First-principles data

r2SCAN predicts that the Ca–vacancy complex (Ca_Al–V_N) in wurtzite AlN in P63mc, No. 186 (charge state -2) (remark: such values missed their lab check) has an initial-state N 1s binding-energy shift from the perfect crystal (one atom 3.3 Å from the defect's centre) of -1.10 eV, an initial-state N 1s binding-energy shift from the perfect crystal (one atom 3.4 Å from the defect's centre) of -1.23 eV, an initial-state N 1s binding-energy shift from the perfect crystal (one atom 3.6 Å from the defect's centre) of -0.78 eV, an initial-state N 1s binding-energy shift from the perfect crystal (one atom 3.7 Å from the defect's centre) of -1.11 eV and an initial-state N 1s binding-energy shift from the perfect crystal (one atom 3.8 Å from the defect's centre) of -0.79 eV.